Simulation summary

transition-state theory on RPBE//r2SCAN+rVV10 run on Si(100)-(2×1), with one F on each dimer atom, etch step F2(g) → F (on a further Si) + F (on its neighbour Si and the site's own Ge), with the surface's Si-Ge (the named bond) parted (the first reaction of F2 near the Ge-Si back bond of (*Si)2(*SiF)GeF; Ge in place of the reacting Si atom), 1.18 nm² cell (remark: r2SCAN+rVV10 missed its lab check on barriers; another bond may react more easily) finished: log10 of the rate in s⁻¹ at which a free site reacts over the barrier with the gas at 1 Torr, 25 °C = -3.5, log10 of the rate in s⁻¹ at which a free site reacts over the barrier with the gas at 1 Torr, 250 °C = -0.6, log10 of the rate in s⁻¹ at which a free site reacts over the barrier with the gas at 1 Torr, 600 °C = 1.1
transition-state theory on RPBE//r2SCAN+rVV10 run on amorphous SiO2 with a surface OH concentration of 4.1 × 10¹⁴ cm⁻², etch step (*O)SiF3 + HF(g) → *OH + SiF4(g) (HF breaking the last Si-O back bond, with a neighbouring group of the surface as the proton's relay; once the site has reacted with 2 HF), initial bond lengths at one Si site: Si–F 1.56, 1.57, 1.57 Å, Si–O 1.60 Å, cell area 1.45 nm² (remark: r2SCAN+rVV10 missed its lab check on barriers; a lower path may exist; one patch of a glass that a learned potential made; one site of one small amorphous model; the surface is metastable, as it has a lower form) finished: log10 of the rate in s⁻¹ at which a free site reacts over the barrier with the gas at 1 Torr, 25 °C = -11.1, log10 of the rate in s⁻¹ at which a free site reacts over the barrier with the gas at 1 Torr, 250 °C = -5.8, log10 of the rate in s⁻¹ at which a free site reacts over the barrier with the gas at 1 Torr, 600 °C = -2.9, log10(k/s⁻¹) from the adsorbed state at 25 °C = -4.2, log10(k/s⁻¹) from the adsorbed state at 250 °C = 2.4
transition-state theory on RPBE//r2SCAN+rVV10 run on (2×1) Si0.5Ge0.5(100) with one hydrogen atom chemisorbed on each atom of the surface dimers, etch step (*Ge)(*GeH)(*Si)Si(OH) + H2O(g) → (*Ge)(*Si)Si(OH)2 + *GeH2 (H2O breaking the Si-Ge dimer bond), initial d(Si–O) = 1.66 Å, d(Si–Si) = 2.36 Å, d(Si–Ge) = 2.40 and 2.46 Å at the reacting Si, 2.46 Å bond cleaved, 1.22 nm² supercell (remark: r2SCAN+rVV10 missed its lab check on barriers; one random arrangement of the alloy) finished: log base 10 of the number of barrier crossings per second per open site from the gas at 25 °C and 1 Torr = -19.4, log base 10 of the number of barrier crossings per second per open site from the gas at 250 °C and 1 Torr = -9.9, log base 10 of the number of barrier crossings per second per open site from the gas at 600 °C and 1 Torr = -4.8, log10(k/s⁻¹) for barrier crossing from the adsorbed state at 25 °C = -11.6